First-principles data

Task: estimate the DFT-PBE result for a Br dopant on a S site (Br(S)) in hexagonal zinc sulfide (biaxial ε∥ = -0.5% on (0001), 5.56% Br) (remark: doubtful).
Answer: total magnetic moment per cell 0.260 μB and maximum spin magnetic moment on a single atom 0.014 μB

Q: What does DFT-PBEsol give for Pb substituting for In in InAlO3 (space group R3c) (1 in 8)?
A: The total magnetic moment per cell is 0.924 μB and the maximum spin magnetic moment on a single atom is 0.229 μB.

Task: estimate the DFT-r2SCAN result for a Ge dopant on an As site (Ge(As)) in GaAlAsP (space group No. 24) (substituted fraction x = 1/8) (remark: doubtful).
Answer: total magnetic moment per cell 0.295 μB and maximum spin magnetic moment on a single atom 0.053 μB

Q: What does DFT-PBEsol give for a Br dopant on a S site (Br(S)) (next to 3 Mg and 3 Sn) in Mg₂SnS₃ (space group No. 164) (substituted fraction x = 1/27) (remark: doubtful: the moment doesn't fit the electron count, so bands are partly filled on this k-mesh)?
A: The total magnetic moment per cell is 0.557 μB and the maximum spin magnetic moment on a single atom is 0.038 μB.

Q: What does SCAN give for an In dopant on a Sn site (In(Sn)) in SrSnS₃ (space group No. 62) (x_In = 25%) (remark: doubtful)?
A: The total magnetic moment per cell is 0.467 μB and the maximum spin magnetic moment on a single atom is 0.133 μB.

Task: estimate the PBE+D3(BJ) result for a neutral missing Ga atom (v(Ga)) (4-fold site) in inverse spinel magnesium gallate (space group No. 74) (28-atom simulation cell).
Answer: total magnetic moment per cell 2.999 μB and maximum spin magnetic moment on a single atom 0.381 μB

Task: estimate the DFT-PBE result for B substituting for Si in HfSiO4 (space group I-4m2) (under +1% of biaxial strain in the (001) plane (on the ordered crystal's own axes), 1 in 4).
Answer: total magnetic moment per cell 1 μB and maximum spin magnetic moment on a single atom 0.127 μB

Task: estimate the r²SCAN+rVV10 result for a C dopant on a N site (C(N)) (site 1 of 7) in Y₂Sc₂In₃N₇ (space group No. 44) (x_C = 14.3%) (remark: doubtful: the moment doesn't fit the electron count, so bands are partly filled on this k-mesh).
Answer: total magnetic moment per cell 0.732 μB and maximum spin magnetic moment on a single atom 0.373 μB

Q: What does DFT-PBE give for a neutral missing Cu atom (v(Cu)) (2-fold site) in Cu₄O₃ (space group No. 141) (28-atom simulation cell) (remark: doubtful)?
A: The total magnetic moment per cell is 2.322 μB.

Q: What does DFT-PBE give for a Cu dopant on a Zn site (Cu(Zn)) in hexagonal zinc selenide (biaxial ε∥ = +2% on (0001), 8.33% Cu) (remark: doubtful)?
A: The total magnetic moment per cell is 0.000 μB and the maximum spin magnetic moment on a single atom is 0.000 μB.

Q: What does r²SCAN+rVV10 give for a N dopant on a Se site (N(Se)) (next to 3 Mo) in WMoSe₄ (space group No. 187) (substituted fraction x = 1/16) (remark: doubtful: the moment doesn't fit the electron count, so bands are partly filled on this k-mesh)?
A: The total magnetic moment per cell is 0.556 μB and the maximum spin magnetic moment on a single atom is 0.075 μB.

Q: What does DFT-r2SCAN give for a Sn dopant on a P site (Sn(P)) (site 3 of 3) in In₃P₂As (space group No. 25) (substituted fraction x = 1/8) (remark: doubtful: the moment doesn't fit the electron count, so bands are partly filled on this k-mesh)?
A: The total magnetic moment per cell is 0.703 μB and the maximum spin magnetic moment on a single atom is 0.152 μB.

Task: estimate the rev-vdW-DF2 result for a neutral W vacancy (next to 3 Se and 3 Te) in W2Mo2SeTe7 (space group P3m1) (36-atom cell) (remark: doubtful: the moment doesn't fit the electron count, so bands are partly filled on this k-mesh).
Answer: total magnetic moment per cell 0.863 μB and maximum spin magnetic moment on a single atom 0.143 μB

Task: estimate the DFT-PBEsol result for Ag substituting for Cd in rock-salt CdS (space group Fm-3m) (1 in 16) (remark: doubtful).
Answer: total magnetic moment per cell 0.381 μB and maximum spin magnetic moment on a single atom 0.049 μB

Task: estimate the DFT-PBEsol result for a neutral Zn vacancy in MgZnO2 (space group P3m1) (under +2% of biaxial strain in the (0001) plane, 36-atom cell).
Answer: total magnetic moment per cell 2 μB and maximum spin magnetic moment on a single atom 0.230 μB

Task: estimate the DFT-PBEsol result for a neutral missing Sb atom (v(Sb)) in Ga₂AlP₂Sb (space group No. 156) (24-atom simulation cell) (remark: doubtful).
Answer: total magnetic moment per cell 0.345 μB and maximum spin magnetic moment on a single atom 0.040 μB

Q: What does r²SCAN+rVV10 give for neutral Zn on the Si site (Zn(Si)) in CdZnSiO₄ (space group No. 24) (28-atom simulation cell)?
A: The total magnetic moment per cell is 2 μB and the maximum spin magnetic moment on a single atom is 0.369 μB.

Q: What does DFT-PBEsol give for a neutral Al vacancy in ScAlN2 (space group P3m1) (36-atom cell)?
A: The total magnetic moment per cell is 3.001 μB and the maximum spin magnetic moment on a single atom is 0.437 μB.

Task: estimate the DFT-HSE06 result for In substituting for Si in Mg2HfSiAs4 (space group I-4) (1 in 4) (remark: doubtful).
Answer: total magnetic moment per cell 1 μB

Task: estimate the DFT-PBEsol result for P substituting for S in KLuS2 (space group C2/m) (under -1.5% of biaxial strain in the (10-10) plane, 1 in 18).
Answer: total magnetic moment per cell 0.925 μB and maximum spin magnetic moment on a single atom 0.329 μB

Q: What does DFT-PBE give for a Mg dopant on an In site (Mg(In)) in a sheet of InGaSSe (substituted fraction x = 1/9) (remark: doubtful)?
A: The total magnetic moment per cell is 1 μB.

Task: estimate the DFT (LDA) result for an Al dopant on a Zn site (Al(Zn)) (site 1 of 3) in Cd₃Zn₃S₅Te (space group No. 156) (substituted fraction x = 1/9) (remark: doubtful).
Answer: total magnetic moment per cell 0.465 μB and maximum spin magnetic moment on a single atom 0.063 μB

Q: What does DFT-PBE give for Ta substituting for Hf (8-fold site) in Hf3TiO8 (space group Fmm2) (1 in 6) (remark: doubtful)?
A: The total magnetic moment per cell is 1 μB.

Q: What does SCAN give for a F dopant on an O site (F(O)) (site 2 of 2) in GeSiO₄ (space group No. 20) (substituted fraction x = 1/16)?
A: The total magnetic moment per cell is 1 μB and the maximum spin magnetic moment on a single atom is 0.377 μB.

Q: What does vdW-DF give for a neutral interstitial Cu atom (Cuᵢ) in Mo₂S₃Te (space group No. 156) (24-atom simulation cell) (remark: doubtful)?
A: The total magnetic moment per cell is 0.006 μB and the maximum spin magnetic moment on a single atom is 0.002 μB.

Task: estimate the DFT-PBEsol result for a neutral B-on-As antisite (site 1 of 3) in AlBAs2 (space group I212121) (32-atom cell) (remark: doubtful: the k-mesh, or the interpolation on it, may be too coarse).
Answer: total magnetic moment per cell 0.071 μB and maximum spin magnetic moment on a single atom 0.015 μB

Task: estimate the TPSS result for a Pb dopant on a Ga site (Pb(Ga)) (site 1 of 2) in InGa₂Al₃As₆ (space group No. 6) (substituted fraction x = 1/4) (remark: doubtful).
Answer: total magnetic moment per cell 0.001 μB and maximum spin magnetic moment on a single atom 0.000 μB

Q: What does DFT (LDA) give for Pb substituting for Ga (site 2 of 2) in Ga3Al2N5 (space group I-4m2) (1 in 15) (remark: doubtful: the moment doesn't fit the electron count, so bands are partly filled on this k-mesh)?
A: The total magnetic moment per cell is 0.787 μB and the maximum spin magnetic moment on a single atom is 0.237 μB.

Q: What does RPBE+D3 give for a neutral native Al interstitial (Alᵢ) in γ-lithium aluminate (32-atom simulation cell)?
A: The total magnetic moment per cell is 1 μB and the maximum spin magnetic moment on a single atom is 0.068 μB.

Task: estimate the HSEsol result for C substituting for N (site 1 of 3) in Ga5AlN6 (space group P31m) (16.7% C) (remark: doubtful).
Answer: total magnetic moment per cell 0.031 μB and maximum spin magnetic moment on a single atom 0.009 μB

Q: What does revPBE give for a neutral In vacancy in ScInN2 (space group R-3m) (28-atom cell) (remark: doubtful: the moment doesn't fit the electron count, so bands are partly filled on this k-mesh)?
A: The total magnetic moment per cell is 0.535 μB and the maximum spin magnetic moment on a single atom is 0.065 μB.

Q: What does DFT-PBEsol give for a B dopant on a Si site (B(Si)) (site 2 of 2) in SnGeSi₂O₈ (space group No. 1) (substituted fraction x = 1/4)?
A: The total magnetic moment per cell is 1 μB and the maximum spin magnetic moment on a single atom is 0.342 μB.